First-principles data

r²SCAN predicts that GdCd₃ (No. 194) has a shear modulus of 18 GPa and a modulus of elasticity of 49 GPa.